Calculated properties

| formula | symmetry | functional | total spin magnetization with SOC [μB per formula unit] |
|---|---|---|---|
| Cr3IrN | Pm-3m | DFT-r2SCAN | 1.55 |